{"compound": "CaTi4S8", "space_group": "R-3m", "system": "-1% uniaxial strain along [11-20]", "method": "PBE", "DOS within ~0.4 eV of EF [states/eV per atom]": 0.456, "elastic strain energy [meV atom⁻¹]": 0.845, "uniaxial tensile stress (negative in compression) [GPa]": -1.177}